We ran transition-state theory on optB88-vdW//r2SCAN+rVV10 on the reaction HfCl4 → HfCl3* + Cl* at a full inhibitor layer of benzenethiol (bound by PhSH → C6H5* + S* + ½ H2; 1.9 per nm²), less one molecule per cell, on clean Ru(0001) surface (cell footprint 1.57 nm², gas pressure set to 10 Pa) (remark: not checked against measurements; the product can fall back, so it assumes a further step that takes 1 s; with estimated vibrations) and found that its log10 of the net rate per site in s⁻¹ at 150 °C, ignoring competing reactions is 0.9, its log10 of the net rate per site in s⁻¹ at 250 °C, ignoring competing reactions is 0.8 and its log10 of the net rate per site in s⁻¹ at 350 °C, ignoring competing reactions is 0.8.